Computed values

Compound & Space group & Functional & Remark & HSE06 mean altermagnetic band splitting [eV] \\
\hline
t-lithium iron(III) oxide & Pna21, no. 33 & a study of an altermagnet's splitting in HSE06 (with r2SCAN+U's k-mesh correction) & from a coarse k-mesh & 0.022 \\